Simulation summary

We ran r²SCANh on Cu2GaAlOSe3 (P1, #1) (on the lattice of Cu2InAlOSe3) and found that its calculated band gap is 1.44 eV.

We ran r²SCAN+SOC on WVC2 (P31m, #157) and found that its calculated band gap is 0.00 eV.

We ran TASK on In2AlP2As (Cm) (at 1.5 GPa) and found that its calculated band gap is 2.06 eV.

When Sr2ScTaO6 (R-3, #148) is calculated with LC-ωPBE, the calculated band gap is 10.66 eV.